Simulation summary

Within PET-OMat-S (machine-learned potential), ScNiZn (Cmcm) is found to have a Hill shear modulus of 45.90 GPa, a VRH-averaged elastic modulus E of 120.0 GPa, a VRH Poisson's ratio of 0.307, a polycrystalline longitudinal elastic wave velocity v$_l$ of 5.241 km/s, an isotropic aggregate V$_S$ of 2.765 km/s and a θ$_D$ from elastic constants of 368.5 K. Within PET-OMat-S (machine-learned potential), TaSi$_4$C$_5$ (P3m1) is found to have a Hill shear modulus of 119.7 GPa, a VRH-averaged elastic modulus E of 299.6 GPa, a c$_{11}$ of 416.6 GPa, a c$_{12}$ of 93.32 GPa, a c$_{13}$ of 82.62 GPa and a c$_{33}$ of 462.1 GPa. Within PET-OMat-S (machine-learned potential), Li$_5$Cl$_4$Br (I4/mmm) is found to have a Hill shear modulus of 19.02 GPa, a VRH-averaged elastic modulus E of 46.83 GPa, a c$_{11}$ of 57.76 GPa, a c$_{12}$ of 9.35 GPa, a c$_{13}$ of 20.00 GPa and a c$_{33}$ of 47.18 GPa. Al2PAs (R3m) was studied in SevenNet-l3i5 (machine-learned potential), where its Hill shear modulus equals 35.63 GPa, its VRH-averaged elastic modulus E equals 92.68 GPa, its c$_{11}$ equals 137.1 GPa, its c$_{12}$ equals 56.74 GPa, its c$_{13}$ equals 43.52 GPa and its c$_{33}$ equals 136.1 GPa. HfWN$_2$ (Imm2) was studied in PET-OMat-S (machine-learned potential), where its Hill shear modulus equals 169.4 GPa, its VRH-averaged elastic modulus E equals 427.8 GPa, its VRH Poisson's ratio equals 0.263, its polycrystalline longitudinal elastic wave velocity v$_l$ equals 6.006 km/s, its isotropic aggregate V$_S$ equals 3.405 km/s and its θ$_D$ from elastic constants equals 505.4 K. HfNbGa4 (Pmmm) was studied in PET-OMat-S (machine-learned potential), where its Hill shear modulus equals 51.87 GPa, its VRH-averaged elastic modulus E equals 133.2 GPa, its VRH Poisson's ratio equals 0.284, its polycrystalline longitudinal elastic wave velocity v$_l$ equals 4.423 km/s, its isotropic aggregate V$_S$ equals 2.429 km/s and its θ$_D$ from elastic constants equals 311.5 K. Within DFT (PBE), Pb$_2$ZrHfO$_6$ (R3m) is found to have a Hill shear modulus of 56.52 GPa, a VRH-averaged elastic modulus E of 147.2 GPa, an energy relative to the Cm phase of -0.30 meV atom⁻¹, a VRH Poisson's ratio of 0.302 and a polycrystalline longitudinal elastic wave velocity v$_l$ of 4.777 km/s. AgMgAsS$_3$ (Cc) was studied in MACE-MPA-0 (machine-learned potential), where its Hill shear modulus equals 13.73 GPa, its VRH-averaged elastic modulus E equals 36.40 GPa, its VRH Poisson's ratio equals 0.326, its polycrystalline longitudinal elastic wave velocity v$_l$ equals 3.820 km/s, its isotropic aggregate V$_S$ equals 1.942 km/s and its θ$_D$ from elastic constants equals 227.7 K.